According to DFT (LDA), ruthenium replacing cobalt (Ru_Co) (next to 6 Co, 3 Fe and 3 Ni) in FeCoNi3 (space group P3m1) (doped with 12.5% ruthenium) has a density of states N(E) averaged over approximately E_F ± 0.4 eV of 1.456 states/eV per atom, a DOS spin polarization near E_F of -27.03 %, a M_tot per cell of 38.16 μB and a maximum site-projected spin moment of 2.164 μB.
At the r2SCAN+SOC level, ScRh2CoC (space group P4/mmm) shows a density of states N(E) averaged over approximately E_F ± 0.4 eV of 0.387 states/eV per atom.
According to DFT-HSE06, Ta8Nb4Si4C15P (space group P3m1) has a density of states N(E) averaged over approximately E_F ± 0.4 eV of 0.288 states/eV per atom.
According to r2SCAN+SOC, Si substituting for Ge in Sr2Au4Al3Ge (space group P-4m2) (1 in 4) has a density of states N(E) averaged over approximately E_F ± 0.4 eV of 0.390 states/eV per atom.
At the mBEEF level, a neutral Al vacancy (4-fold site) in Hf2TiRh2NiAl3 (space group Amm2) (27-atom cell) shows a density of states N(E) averaged over approximately E_F ± 0.4 eV of 0.531 states/eV per atom.
At the BEEF-vdW level, fluorine replacing boron (F_B) in alpha-MoB2 (1 in every 16 substituted) shows a density of states N(E) averaged over approximately E_F ± 0.4 eV of 0.469 states/eV per atom.
At the DFT-HSE06 level, Co2AlGe (space group Fm-3m) shows a density of states N(E) averaged over approximately E_F ± 0.4 eV of 0.227 states/eV per atom, a DOS spin polarization near E_F of 5.49 % and a maximum site-projected spin moment of 1.008 μB.
At the DFT-r2SCAN level, P substituting for N (site 1 of 3) in W2Mo3N5 (space group P-6m2) (6.67% P) shows a density of states N(E) averaged over approximately E_F ± 0.4 eV of 0.469 states/eV per atom.
According to SG4, BaInO3 (space group Pm-3m) has a density of states N(E) averaged over approximately E_F ± 0.4 eV of 0.903 states/eV per atom.
According to OFR2, Sc2TaRh9 (space group P4/mmm) has a density of states N(E) averaged over approximately E_F ± 0.4 eV of 0.898 states/eV per atom.
At the DFT-r2SCAN level, a neutral platinum vacancy defect (Vac_Pt) in TiPtAu (space group I4mm) (27 atoms per supercell) (remark: doubtful: the average over energy may be far from the value at the Fermi level itself, and can even change the other way) shows a density of states N(E) averaged over approximately E_F ± 0.4 eV of 0.437 states/eV per atom.
According to DFT (LDA), a neutral zinc self-interstitial (Zn_i) in LaScZn2 (space group P4/mmm) (32 atoms per supercell) has a density of states N(E) averaged over approximately E_F ± 0.4 eV of 0.819 states/eV per atom.